First-principles data

According to r2SCAN, hexagonal Re₂B₃ (101̄1) [P6₃/mmc] has a surface energy of 3.6 J/m².
At the r2SCAN level, orthorhombic RbMnGaF₆ [Pnma] shows a calculated band gap of 2.9 eV.
At the r²SCAN+U level, Mg11Mn2O13 [P-1] shows a density of 3.90 g/cm³ and an energy above competing phases of 14 meV/atom.
According to r2SCAN, trigonal Hf₄Sn₂CN [P3̄m1] has an energy of formation of -1.0 eV per atom.
At the r2SCAN level, orthoferrite YbFeO₃ [Pnma] shows an energy of formation of -2.6 eV per atom.
According to r2SCAN, Sc5N4 [C2/m] has a mean surface energy of the equilibrium shape of 1.37 J/m², a share of the equilibrium shape on its main form of face of 67 %, a flatness of the equilibrium shape of 1.008, an elongation of the equilibrium shape of 1.03, a sphericity of the equilibrium shape of 0.81 and a formation energy of a 5 nm particle of -1.792 eV per atom.
According to PBEsol, the (112) surface of La4Ir [I41/amd] has a surface energy of 0.8 J/m².
According to r2SCAN, ScBC [P63/mmc] has a surface energy of the lowest termination of the easiest face of 1.79 J/m² and a work function of the lowest termination of the easiest face of 5.38 eV.
At the r²SCAN+rVV10 level, triclinic Cr₇(PO₄)₆ [P1̄] shows a volume of 11 Å³ per atom.
At the r2SCAN level, the (110) surface of MnGa4 [Im-3m] shows an adsorption energy of COOH by r2SCAN of -1.21 eV, an adsorption energy of HCOO by r2SCAN of -2.34 eV and an adsorption energy of COOH less that of HCOO by r2SCAN of 1.128 eV.
At the r²SCAN for the defects, against the other code's G0W0 band edges level, triclinic Ca₅Ge₃O₁₁ [P1̄] shows a p-type doping limit above G0W0's valence-band top of 2.07 eV and a n-type doping limit below G0W0's conduction-band bottom of 1.51 eV.
At the r2SCAN level, a neutral vacancy on the nickel sublattice (V_Ni) in orthorhombic NiPdTe [Pnma] shows a change of the net moment by a vacancy of 0.00 μB.